Computed values

Crystal & Symmetry & Theory & Remark & Shear modulus (Hill average) [GPa] & Young's modulus (Hill average) [GPa] & Elastic constant C11 [GPa] & Elastic constant C12 [GPa] & Elastic constant C13 [GPa] & Elastic constant C33 [GPa] \\
\hline
Al2CuCo3 & No. 156 & EAM (force field) & doubtful: it relaxed to a cell whose proportions differ from the given one's by over 8% & 35.02 & 92.91 & 147.2 & 64.68 & 51.97 & 172.2 \\
Ca2LiNaBr6 & No. 146 & PET-OMat-S (machine-learned potential) & - & 9.26 & 24.20 & 31.84 & 15.48 & 14.83 & 33.34 \\